First-principles data

Crystal; Symmetry; Case; Functional; Remark; Result
GaAlTeS; P3m1; -; HSE06+D3(BJ); -; computed minimum direct band gap 1.629 eV
tetragonal Tl2HgSiSe4; #121; -; DFT-PBEsol; doubtful; "average high-frequency dielectric constant 10.57; orientationally averaged refractive index in the long-wavelength limit 3.251"
orthorhombic Zr2AlN3; #71; -; DFT (LDA); doubtful: it includes the strain energy of another functional's geometry; E_form -2.05 eV per atom
cubic Co3NiFe4; #229; -; DFT-r2SCAN; -; "ρ 8.331 g cm⁻³; mean NN distance 2.458 angstrom; a-axis lattice constant 5.677 angstrom; ⟨dNN⟩ (Fe site, 8-fold coordination) 2.458 angstrom"
Nb2Ag; I4/mcm; on the lattice of Nb2Pd; AM05; doubtful: the average over energy may be far from the value at the Fermi level itself, and can even change the other way; D(E) averaged from about 0.2 eV below to about 0.2 eV above EF 1.101 states/eV per atom
In3Ga3N4As2; P3m1; -; DFT-r2SCAN; -; E_form -0.11 eV per atom
Sr3Ca5N4F4; Cm; -; SOGGA11; -; me* 0.97 m_e
Rb3BAs2; C2/c; at 3 GPa; DFT-HSE06; -; lowest optical-branch frequency at the BZ center (negative for an imaginary mode) 47.25 cm⁻¹